Task: estimate the MACE-MPA-0+D3(BJ) (machine-learned potential) result for alpha-BeCl2 (space group Ibam) (-2% (100) biaxial strain).
Answer: lowest optical phonon at the zone centre (negative if imaginary) 61.38 cm⁻¹